{"compound": "Hf6C3N2O", "space_group": "#12", "method": "r2SCAN+rVV10", "near-Fermi-level density of states (DOS, window half-width ≈ 0.4 eV) [states/eV per atom]": 0.223}
{"compound": "HfTa5C6", "space_group": "#164", "system": "neutral Vac_Hf, supercell size: 48 atoms", "method": "HSE03", "near-Fermi-level density of states (DOS, window half-width ≈ 0.4 eV) [states/eV per atom]": 0.253}
{"compound": "Sc6IrCo5", "space_group": "#12", "system": "Pt_Co (site 1 of 3), 1-in-15 replacement", "method": "BEEF-vdW", "near-Fermi-level density of states (DOS, window half-width ≈ 0.4 eV) [states/eV per atom]": 0.459, "spin polarisation near the Fermi level [%]": 21.02, "largest atomic spin magnetic moment [Bohr magnetons]": 0.533}
{"compound": "Mg2ScZn", "space_group": "#99", "system": "Cd_Zn, 1-in-8 replacement", "method": "PBEsol", "near-Fermi-level density of states (DOS, window half-width ≈ 0.4 eV) [states/eV per atom]": 0.694}
{"compound": "L21 TaCo2Al", "system": "Cr_Al, 1-in-8 replacement", "method": "r2SCAN", "near-Fermi-level density of states (DOS, window half-width ≈ 0.4 eV) [states/eV per atom]": 0.264, "spin polarisation near the Fermi level [%]": 96.33, "total magnetization of the cell [Bohr magnetons]": 19, "largest atomic spin magnetic moment [Bohr magnetons]": 2.746}
{"compound": "delta-AuSn", "space_group": "#194", "system": "Ag_Au, 6.25% Ag-doped", "method": "r2SCAN+SOC", "near-Fermi-level density of states (DOS, window half-width ≈ 0.4 eV) [states/eV per atom]": 0.322}
{"compound": "A15 V3Pt", "method": "PBEsol", "near-Fermi-level density of states (DOS, window half-width ≈ 0.4 eV) [states/eV per atom]": 1.249}
{"compound": "Nb2Mn3Pt", "space_group": "#166", "method": "TM", "near-Fermi-level density of states (DOS, window half-width ≈ 0.4 eV) [states/eV per atom]": 1.044}
{"compound": "HfRhCuAl", "space_group": "F-43m", "method": "r2SCAN", "near-Fermi-level density of states (DOS, window half-width ≈ 0.4 eV) [states/eV per atom]": 0.531}
{"compound": "V5P3", "space_group": "#193", "system": "Sb_P, 1-in-12 replacement", "method": "r2SCAN+D3(BJ)-ATM+SOC", "near-Fermi-level density of states (DOS, window half-width ≈ 0.4 eV) [states/eV per atom]": 0.843}
{"compound": "orthorhombic copper germanium selenide", "system": "Co_Cu, 25% Co-doped", "method": "r2SCAN+rVV10", "near-Fermi-level density of states (DOS, window half-width ≈ 0.4 eV) [states/eV per atom]": 0.195, "spin polarisation near the Fermi level [%]": -24.66, "total magnetization of the cell [Bohr magnetons]": 2.252, "largest atomic spin magnetic moment [Bohr magnetons]": 2.060}
{"compound": "molybdenum phosphide", "space_group": "#156", "system": "F_P, 1-in-18 replacement", "method": "PBEsol", "near-Fermi-level density of states (DOS, window half-width ≈ 0.4 eV) [states/eV per atom]": 0.476}
{"compound": "Ti17CuAg9", "space_group": "#107", "method": "r2SCAN+D3(BJ)+SOC", "near-Fermi-level density of states (DOS, window half-width ≈ 0.4 eV) [states/eV per atom]": 0.714}
{"compound": "Pt9CuSn2", "space_group": "#123", "method": "HISS", "near-Fermi-level density of states (DOS, window half-width ≈ 0.4 eV) [states/eV per atom]": 0.501}
{"compound": "Hf2FeCu", "space_group": "#225", "system": "neutral Hf_Fe, supercell size: 32 atoms", "method": "r2SCAN+rVV10", "near-Fermi-level density of states (DOS, window half-width ≈ 0.4 eV) [states/eV per atom]": 0.712, "total magnetization of the cell [Bohr magnetons]": 0.034, "largest atomic spin magnetic moment [Bohr magnetons]": 1.500}
{"compound": "TiCoNi6", "space_group": "#123", "method": "LDA", "near-Fermi-level density of states (DOS, window half-width ≈ 0.4 eV) [states/eV per atom]": 1.141, "spin polarisation near the Fermi level [%]": -49.44, "largest atomic spin magnetic moment [Bohr magnetons]": 1.699, "magneto-crystalline anisotropy energy per atom (positive values indicate an easy axis) [meV/atom]": -0.044, "E_MCA/V (easy axis positive) [MJ/m³]": -0.672, "orbital magnetic moment of the most magnetic element [Bohr magnetons]": 0.129}
{"compound": "AgCu4", "space_group": "#12", "system": "Co_Cu, 1-in-24 replacement", "method": "r2SCAN", "near-Fermi-level density of states (DOS, window half-width ≈ 0.4 eV) [states/eV per atom]": 0.285, "spin polarisation near the Fermi level [%]": -5.90, "total magnetization of the cell [Bohr magnetons]": 1.929, "largest atomic spin magnetic moment [Bohr magnetons]": 1.948}
{"compound": "Hf3TiN4", "space_group": "#12", "system": "O_N (site 1 of 5), 1-in-24 replacement", "method": "LDA", "near-Fermi-level density of states (DOS, window half-width ≈ 0.4 eV) [states/eV per atom]": 0.367}
{"compound": "ScCu9In2", "space_group": "#12", "system": "neutral Vac_Cu (site 1 of 3), supercell size: 36 atoms", "method": "r2SCAN", "near-Fermi-level density of states (DOS, window half-width ≈ 0.4 eV) [states/eV per atom]": 0.467}
{"compound": "Y4PtIn3", "space_group": "#123", "system": "Pd_Pt, 1-in-4 replacement", "method": "r2SCAN", "near-Fermi-level density of states (DOS, window half-width ≈ 0.4 eV) [states/eV per atom]": 0.569}
{"compound": "Zn2SnAs3", "space_group": "#9", "system": "neutral Vac_Zn (site 1 of 2), supercell size: 36 atoms", "method": "r2SCAN+rVV10", "near-Fermi-level density of states (DOS, window half-width ≈ 0.4 eV) [states/eV per atom]": 0.248}
{"compound": "CaAu4Al8Si", "space_group": "#99", "system": "neutral Vac_Au (site 3 of 4), supercell size: 28 atoms", "method": "r2SCAN+rVV10", "near-Fermi-level density of states (DOS, window half-width ≈ 0.4 eV) [states/eV per atom]": 0.271}
{"compound": "VSn2PtS8", "space_group": "#8", "method": "rVV10", "near-Fermi-level density of states (DOS, window half-width ≈ 0.4 eV) [states/eV per atom]": 0.297, "spin polarisation near the Fermi level [%]": 70.44, "largest atomic spin magnetic moment [Bohr magnetons]": 1.028}
{"compound": "Hf6NS", "space_group": "#163", "system": "neutral Vac_N, supercell size: 32 atoms", "method": "HSE06", "near-Fermi-level density of states (DOS, window half-width ≈ 0.4 eV) [states/eV per atom]": 0.370}